Relaxed structures from a DFT study of S on C's site at the 30° Shockley partial in C (Fd-3m)

They can include metastable forms and reference structures, such as a clean host or a free molecule. Learned potentials proposed many of the starting structures, and made any amorphous part.

The defect in the dipole's cell (C575S), relaxed in r2SCAN:
576
Lattice="13.4648 -12.3769 0.6472 12.7765 12.3769 -0.4994 0 0 10.0687" pbc="T T T"
C 7.855 5.92 -0.179
C 10.812 3.853 -0.057
C 16.619 4.38 -0.068
C 12.255 5.91 -0.056
C 16.61 5.912 -0.082
C 9.327 6.432 -0.115
C 13.71 6.422 -0.05
C 18.055 6.43 -0.124
C 9.34 7.984 -0.101
C 10.817 8.49 -0.051
C 9.402 1.783 -0.023
C 13.773 1.799 0.017
C 10.847 2.31 -0.016
C 15.208 2.319 -0.003
C 15.179 3.859 -0.038
C 12.266 4.368 -0.044
C 13.72 7.962 -0.039
C 15.171 8.47 -0.046
C 10.859 10.035 -0.009
C 15.196 10.01 -0.012
C 12.336 10.548 0.022
C 8.117 -0.293 0.134
C 12.395 -0.263 0.088
C 9.508 0.237 0.077
C 13.827 0.255 0.071
C 8.142 -1.855 0.207
C 18.37 -4.372 0.308
C 6.736 -3.943 0.313
C 6.736 -2.457 0.303
C 5.28 -4.43 0.376
C 19.834 -3.849 0.376
C 19.818 -2.288 0.356
C 3.854 -1.86 0.465
C 21.328 -1.862 0.545
C 3.89 -0.282 0.557
C 2.511 0.251 0.618
S 21.284 -0.118 0.652
C 2.634 1.816 0.737
C 25.894 -0.26 0.754
C 24.482 0.274 0.774
C 4.133 2.317 0.801
C 4.163 3.863 0.862
C 21.666 2.365 1.005
C 21.68 3.899 1.008
C 5.644 4.358 0.976
C 7.119 6.445 1.043
C 8.607 3.844 1.137
C 18.785 4.411 1.123
C 18.781 5.93 1.112
C 6.028 -0.437 1.2
C 7.184 1.745 1.154
C 20.198 1.903 1.187
C 8.639 2.295 1.187
C 17.368 2.339 1.222
C 13.001 3.854 1.226
C 17.348 3.877 1.182
C 10.069 4.366 1.177
C 14.448 4.37 1.218
C 10.061 5.915 1.164
C 14.437 5.908 1.206
C 11.525 6.427 1.195
C 15.884 6.422 1.188
C 11.537 7.972 1.21
C 15.89 7.954 1.194
C 13.001 8.481 1.229
C 14.57 -0.258 1.339
C 11.656 0.251 1.336
C 15.997 0.265 1.32
C 11.592 1.795 1.269
C 15.942 1.809 1.261
C 13.034 2.313 1.262
C 13.038 10.024 1.268
C 14.496 10.537 1.273
C 11.761 -10.536 1.374
C 13.216 -10.025 1.38
C 13.245 -8.483 1.426
C 14.705 -7.974 1.444
C 13.232 -3.861 1.443
C 13.197 -2.32 1.411
C 10.287 -1.817 1.419
C 14.638 -1.802 1.404
C 10.226 -0.272 1.362
C 18.81 -0.215 1.387
C 7.348 0.202 1.351
C 10.352 -7.965 1.469
C 10.353 -6.43 1.48
C 14.713 -6.431 1.465
C 11.801 -5.915 1.46
C 16.175 -5.921 1.496
C 11.787 -4.377 1.452
C 16.162 -4.375 1.489
C 8.886 -3.884 1.497
C 17.621 -3.855 1.529
C 8.861 -2.346 1.465
C 17.583 -2.31 1.487
C 6.011 -1.91 1.55
C 19.03 -1.76 1.525
C 19.116 -6.453 1.619
C 7.456 -5.938 1.563
C 7.451 -4.419 1.558
C 20.588 -4.367 1.684
C 4.558 -3.917 1.657
C 4.574 -2.394 1.67
C 20.048 0.441 1.728
C 22.073 -3.868 1.79
C 22.101 -2.316 1.838
C 4.742 0.213 1.791
C 23.601 -1.806 1.895
C 1.791 -0.271 1.857
C 0.375 0.26 1.89
C 23.726 -0.237 2.009
C 22.363 0.359 2.129
C 4.868 1.765 2.056
C 22.397 1.886 2.219
C 6.387 2.247 2.302
C 6.386 3.824 2.284
C 20.956 4.422 2.299
C 7.855 5.92 2.338
C 19.483 2.469 2.412
C 19.493 3.947 2.375
C 7.858 4.355 2.355
C 16.61 5.914 2.435
C 9.326 6.433 2.402
C 18.056 6.432 2.394
C 9.337 7.988 2.417
C 9.394 1.782 2.497
C 13.774 1.8 2.535
C 18.071 1.853 2.494
C 10.844 2.308 2.502
C 15.208 2.32 2.516
C 10.81 3.852 2.46
C 15.179 3.86 2.479
C 12.265 4.368 2.473
C 16.619 4.382 2.45
C 12.255 5.91 2.461
C 13.711 6.422 2.466
C 13.721 7.963 2.477
C 10.812 8.493 2.465
C 15.176 8.473 2.47
C 10.847 10.04 2.509
C 15.209 10.014 2.502
C 12.325 10.549 2.539
C 13.92 -10.549 2.624
C 12.401 -0.262 2.605
C 16.688 -0.247 2.62
C 9.468 0.239 2.608
C 13.831 0.256 2.589
C 18.057 0.278 2.588
C 11.057 -10 2.671
C 15.391 -10.035 2.651
C 11.076 -8.47 2.707
C 15.427 -8.492 2.703
C 12.525 -7.963 2.697
C 12.529 -6.426 2.714
C 13.982 -5.915 2.718
C 9.617 -4.388 2.743
C 13.968 -4.375 2.712
C 11.056 -3.866 2.711
C 15.419 -3.861 2.725
C 11.024 -2.326 2.68
C 15.379 -2.32 2.69
C 8.12 -1.836 2.728
C 12.458 -1.806 2.658
C 16.818 -1.794 2.701
C 8.026 -0.302 2.661
C 16.901 -7.989 2.753
C 8.183 -6.439 2.797
C 16.91 -6.437 2.774
C 9.628 -5.92 2.753
C 18.381 -5.925 2.841
C 18.376 -4.362 2.826
C 6.717 -3.9 2.834
C 6.703 -2.355 2.824
C 5.277 -4.421 2.894
C 19.851 -3.83 2.894
C 19.845 -2.257 2.875
C 3.889 -1.86 2.979
C 21.385 -1.761 3.089
C 3.995 -0.302 3.06
C 2.558 0.246 3.116
C 2.646 1.811 3.248
C 25.873 -0.261 3.275
C 21.567 -0.197 3.318
C 24.452 0.273 3.308
C 20.212 0.453 3.252
C 4.138 2.309 3.313
C 4.166 3.861 3.376
C 21.673 2.413 3.51
C 21.684 3.924 3.53
C 5.646 4.358 3.491
C 20.237 1.927 3.592
C 18.778 5.936 3.64
C 7.12 6.448 3.559
C 7.163 1.738 3.681
C 8.632 2.289 3.706
C 17.36 2.345 3.748
C 8.603 3.841 3.655
C 13.001 3.855 3.743
C 17.343 3.882 3.708
C 10.068 4.364 3.694
C 14.447 4.37 3.736
C 18.781 4.421 3.654
C 10.061 5.913 3.68
C 14.436 5.908 3.723
C 11.525 6.426 3.711
C 15.883 6.421 3.705
C 11.538 7.971 3.724
C 15.888 7.952 3.712
C 13.003 8.48 3.743
C 18.925 -0.207 3.818
C 11.659 0.251 3.846
C 11.593 1.795 3.785
C 15.935 1.812 3.788
C 13.034 2.313 3.779
C 13.039 10.023 3.78
C 14.499 10.537 3.784
C 11.753 -10.536 3.899
C 13.211 -10.025 3.9
C 13.242 -8.482 3.944
C 13.195 -2.32 3.93
C 10.289 -1.816 3.931
C 14.634 -1.802 3.926
C 10.233 -0.271 3.87
C 14.56 -0.257 3.872
C 7.273 0.2 3.935
C 15.978 0.264 3.855
C 10.353 -7.953 3.988
C 14.704 -7.973 3.962
C 10.355 -6.424 3.999
C 14.713 -6.429 3.982
C 11.801 -5.912 3.978
C 16.176 -5.918 4.014
C 11.787 -4.376 3.97
C 16.165 -4.371 4.006
C 8.887 -3.884 4.008
C 13.232 -3.86 3.961
C 17.629 -3.847 4.046
C 8.863 -2.346 3.977
C 17.596 -2.298 4.002
C 19.065 -1.744 4.031
C 19.118 -6.451 4.135
C 7.455 -5.936 4.074
C 7.451 -4.418 4.065
C 20.591 -4.36 4.201
C 4.554 -3.92 4.18
C 4.565 -2.401 4.206
C 5.986 -1.907 4.159
C 22.073 -3.861 4.307
C 22.102 -2.307 4.361
C 23.601 -1.811 4.426
C 1.802 -0.272 4.359
C 4.665 0.219 4.373
C 0.383 0.259 4.391
C 5.975 -0.435 4.522
C 23.697 -0.246 4.552
C 22.256 0.304 4.618
C 4.848 1.775 4.584
C 22.359 1.862 4.718
C 6.38 2.259 4.822
C 6.383 3.828 4.802
C 20.959 4.423 4.817
C 19.529 2.366 4.906
C 19.515 3.905 4.886
C 7.858 4.356 4.872
C 7.856 5.92 4.854
C 9.328 6.432 4.917
C 18.053 6.434 4.913
C 9.341 7.985 4.931
C 9.402 1.783 5.011
C 18.11 1.835 4.996
C 10.847 2.31 5.019
C 15.205 2.321 5.035
C 10.812 3.853 4.977
C 15.177 3.861 4.998
C 12.266 4.368 4.99
C 16.617 4.384 4.969
C 12.256 5.91 4.977
C 16.608 5.914 4.954
C 13.711 6.421 4.983
C 13.72 7.961 4.994
C 10.818 8.488 4.98
C 15.171 8.47 4.987
C 10.86 10.031 5.025
C 15.197 10.009 5.02
C 13.924 -10.55 5.136
C 12.393 -0.262 5.126
C 16.753 -0.245 5.115
C 9.508 0.237 5.112
C 13.822 0.256 5.11
C 18.193 0.295 5.071
C 13.77 1.8 5.054
C 12.336 10.545 5.052
C 11.041 -10.016 5.186
C 15.395 -10.037 5.164
C 11.068 -8.475 5.225
C 15.429 -8.493 5.218
C 12.522 -7.966 5.214
C 12.528 -6.427 5.231
C 13.983 -5.914 5.236
C 13.97 -4.373 5.229
C 11.054 -3.865 5.229
C 15.423 -3.857 5.242
C 11.021 -2.325 5.198
C 15.386 -2.315 5.206
C 8.143 -1.855 5.241
C 12.455 -1.806 5.177
C 16.836 -1.788 5.214
C 8.117 -0.293 5.168
C 16.902 -7.99 5.269
C 8.18 -6.433 5.317
C 16.912 -6.437 5.29
C 9.627 -5.917 5.272
C 9.614 -4.386 5.262
C 18.378 -4.361 5.342
C 6.736 -3.942 5.348
C 6.736 -2.456 5.338
C 18.382 -5.925 5.357
C 5.28 -4.428 5.411
C 19.852 -3.828 5.41
C 19.849 -2.252 5.395
C 3.855 -1.861 5.498
C 21.376 -1.768 5.621
C 3.893 -0.282 5.587
C 2.516 0.25 5.647
C 25.893 -0.263 5.778
C 24.475 0.266 5.808
C 2.637 1.816 5.769
C 4.135 2.317 5.834
C 21.508 -0.214 5.876
C 4.164 3.864 5.895
C 21.671 2.392 6.029
C 21.684 3.914 6.047
C 5.645 4.359 6.01
C 7.121 6.446 6.075
C 6.029 -0.437 6.234
C 7.184 1.745 6.188
C 20.232 1.907 6.166
C 8.639 2.295 6.221
C 8.607 3.843 6.171
C 17.349 3.878 6.218
C 10.07 4.366 6.211
C 18.786 4.414 6.16
C 10.062 5.913 6.197
C 14.437 5.908 6.241
C 18.781 5.932 6.15
C 11.527 6.425 6.228
C 15.884 6.422 6.223
C 11.54 7.968 6.242
C 15.89 7.954 6.229
C 11.591 1.795 6.304
C 15.946 1.81 6.297
C 13.033 2.313 6.298
C 17.374 2.341 6.255
C 13.001 3.855 6.262
C 14.447 4.371 6.254
C 13.004 8.478 6.261
C 13.044 10.02 6.298
C 14.501 10.536 6.304
C 11.76 -10.541 6.408
C 13.216 -10.027 6.412
C 13.198 -2.319 6.446
C 14.639 -1.801 6.44
C 10.226 -0.272 6.398
C 14.573 -0.257 6.378
C 18.892 -0.206 6.366
C 7.348 0.202 6.385
C 11.655 0.251 6.372
C 16.003 0.266 6.357
C 13.244 -8.484 6.46
C 10.353 -7.958 6.505
C 14.706 -7.974 6.478
C 10.355 -6.426 6.516
C 14.714 -6.43 6.498
C 11.802 -5.913 6.495
C 16.177 -5.919 6.53
C 11.788 -4.375 6.487
C 16.167 -4.371 6.522
C 8.886 -3.883 6.532
C 13.233 -3.86 6.478
C 8.861 -2.346 6.5
C 17.597 -2.301 6.518
C 10.287 -1.816 6.455
C 19.056 -1.75 6.55
C 20.22 0.433 6.489
C 7.455 -5.935 6.6
C 7.45 -4.417 6.594
C 17.63 -3.849 6.562
C 6.011 -1.91 6.584
C 19.118 -6.451 6.652
C 20.595 -4.364 6.715
C 4.558 -3.917 6.693
C 4.575 -2.393 6.705
C 22.08 -3.871 6.82
C 4.742 0.213 6.824
C 22.117 -2.326 6.87
C 23.623 -1.822 6.934
C 1.802 -0.272 6.882
C 0.395 0.258 6.911
C 23.764 -0.257 7.04
C 22.377 0.276 7.087
C 4.869 1.765 7.09
C 22.4 1.855 7.218
C 6.387 2.247 7.336
C 6.386 3.824 7.318
C 20.961 4.422 7.333
C 19.511 2.443 7.42
C 19.505 3.932 7.403
C 7.858 4.355 7.389
C 7.856 5.918 7.371
C 9.328 6.43 7.435
C 18.057 6.431 7.43
C 9.342 7.98 7.448
C 9.393 1.782 7.531
C 18.1 1.845 7.514
C 10.844 2.308 7.537
C 10.81 3.852 7.495
C 15.181 3.859 7.514
C 12.265 4.368 7.508
C 16.622 4.38 7.485
C 12.256 5.91 7.496
C 16.611 5.913 7.471
C 13.711 6.422 7.501
C 13.722 7.963 7.512
C 10.82 8.484 7.498
C 15.177 8.473 7.505
C 10.865 10.025 7.541
C 15.21 10.015 7.537
C 12.403 -0.261 7.64
C 16.731 -0.244 7.638
C 9.468 0.239 7.643
C 13.835 0.256 7.623
C 18.128 0.285 7.588
C 13.776 1.8 7.57
C 15.212 2.319 7.55
C 12.341 10.544 7.569
C 13.929 -10.549 7.653
C 11.061 -10.015 7.696
C 15.395 -10.034 7.682
C 11.076 -8.476 7.739
C 15.429 -8.491 7.736
C 12.526 -7.965 7.73
C 12.53 -6.426 7.748
C 13.97 -4.373 7.745
C 11.056 -3.866 7.746
C 11.024 -2.326 7.714
C 15.386 -2.316 7.722
C 12.459 -1.806 7.693
C 16.833 -1.79 7.731
C 8.025 -0.301 7.696
C 16.902 -7.988 7.787
C 8.184 -6.438 7.834
C 16.912 -6.436 7.807
C 9.629 -5.919 7.788
C 13.983 -5.914 7.752
C 9.617 -4.388 7.778
C 15.423 -3.858 7.758
C 8.119 -1.836 7.763
C 18.383 -5.925 7.873
C 5.277 -4.421 7.929
C 18.38 -4.362 7.858
C 6.717 -3.9 7.87
C 19.857 -3.833 7.924
C 6.702 -2.355 7.859
C 19.861 -2.263 7.903
C 3.89 -1.859 8.014
C 21.412 -1.784 8.114
C 3.997 -0.302 8.095
C 2.561 0.246 8.149
C 20.301 0.418 8.231
C 25.914 -0.263 8.289
C 21.644 -0.229 8.288
C 24.523 0.263 8.311
C 2.647 1.811 8.282
C 4.139 2.309 8.347
C 4.166 3.86 8.41
C 21.693 2.39 8.523
C 5.646 4.357 8.525
C 20.271 1.886 8.599
C 21.691 3.91 8.557
C 7.119 6.444 8.593
C 7.162 1.738 8.715
C 8.631 2.289 8.741
C 8.603 3.841 8.69
C 17.351 3.875 8.739
C 10.068 4.364 8.729
C 18.788 4.406 8.685
C 10.061 5.913 8.715
C 18.783 5.928 8.673
C 11.526 6.425 8.747
C 15.884 6.421 8.74
C 15.888 7.952 8.747
C 18.982 -0.211 8.819
C 11.594 1.795 8.819
C 15.947 1.809 8.817
C 13.035 2.313 8.813
C 17.375 2.337 8.776
C 13.002 3.854 8.778
C 14.448 4.37 8.77
C 14.437 5.907 8.757
C 11.54 7.969 8.761
C 13.004 8.48 8.779
C 13.043 10.023 8.816
C 14.502 10.537 8.82
C 11.776 -10.542 8.92
C 13.221 -10.024 8.928
C 10.233 -0.271 8.904
C 14.572 -0.258 8.9
C 11.66 0.251 8.88
C 16.001 0.263 8.879
C 13.247 -8.482 8.976
C 10.357 -7.958 9.019
C 14.707 -7.972 8.995
C 10.356 -6.427 9.032
C 14.714 -6.429 9.016
C 11.802 -5.913 9.012
C 16.177 -5.918 9.047
C 11.788 -4.376 9.004
C 16.167 -4.37 9.038
C 8.887 -3.884 9.043
C 13.233 -3.86 8.995
C 8.863 -2.347 9.012
C 13.198 -2.319 8.963
C 17.602 -2.297 9.03
C 10.289 -1.816 8.966
C 14.639 -1.801 8.958
C 7.272 0.201 8.97
C 7.457 -5.939 9.108
C 7.451 -4.419 9.1
C 17.631 -3.849 9.077
C 19.074 -1.752 9.054
C 19.117 -6.454 9.168
C 20.589 -4.367 9.233
C 4.554 -3.92 9.215
C 4.564 -2.401 9.241
C 5.985 -1.907 9.195
C 22.078 -3.875 9.337
C 22.109 -2.33 9.378
C 1.806 -0.271 9.397
C 4.663 0.219 9.409
C 0.392 0.26 9.426
C 23.628 -1.82 9.45
C 23.804 -0.258 9.532
C 22.465 0.284 9.488
C 5.973 -0.434 9.558
C 4.847 1.775 9.619
C 22.412 1.841 9.713
C 6.382 3.827 9.837
C 20.962 4.407 9.847
C 6.38 2.259 9.857
C 19.535 2.333 9.948
C 19.522 3.885 9.919
C 7.857 4.356 9.907
C 18.115 1.825 10.029
C 16.764 -0.247 10.142
C 18.21 0.295 10.103
C 13.928 -10.549 10.17
C 11.062 -10.013 10.21
C 15.396 -10.036 10.199
C 12.526 -7.965 10.247
C 11.021 -2.326 10.231
C 15.388 -2.315 10.237
C 12.456 -1.806 10.209
C 16.838 -1.79 10.244
C 11.076 -8.476 10.255
C 15.429 -8.493 10.252
C 16.901 -7.991 10.303
C 8.181 -6.441 10.35
C 12.53 -6.427 10.265
C 16.91 -6.44 10.324
C 9.627 -5.922 10.305
C 13.983 -5.914 10.269
C 9.614 -4.388 10.295
C 13.97 -4.373 10.262
C 11.054 -3.866 10.263
C 15.424 -3.858 10.275
C 18.377 -5.93 10.391
